Calculated properties

Formula  Symmetry  Case  Method  Calculated Eg^dir [eV]  measured
MoWS4  -  sheet  DFT (PBE)  1.819  -
Ga5AlP6  Cm  +2.25% shear strain between [001] and [010]  GLLB-SC  2.564  -
SnGeSSe  -  sheet  PW91  1.273  -
trigonal ordered In0.5Ga0.5P0.5As0.5  No. 156  -3% axial strain in the [0001] direction  HSE06@PBE  0.773  -
monoclinic ordered AlTa0.5Nb0.5O4  No. 8  -1.5% (001) biaxial strain  DFT (LDA)  3.838  -
trigonal Lu2YSc3O9  No. 156  +1.5% (0001) biaxial strain  hybrid DFT (HSE06)  5.589  -
CsCl-type caesium iodide  -  -  GW (G₀W₀@PBE)  5.588  band gap 6.4 eV (B2 (CsCl type), at zero pressure)
rhombohedral LaSc2YO6  No. 155  -  hybrid DFT (HSE06)  5.615  -